Calculated properties

| Formula | Case | Functional | Remark | F-W ICOHP (avg.), added F attached to 1 W [eV] | ⟨ICOBI⟩(F–W), added F, CN_W = 1 |
|---|---|---|---|---|---|
| initially bare W(100), after adsorbing 5.0 F per nm² | 0.80 nm² cell | r²SCAN+rVV10 | from a provisional projection; r2SCAN+rVV10's magnetism here may be an artefact | -6.18 | 0.69 |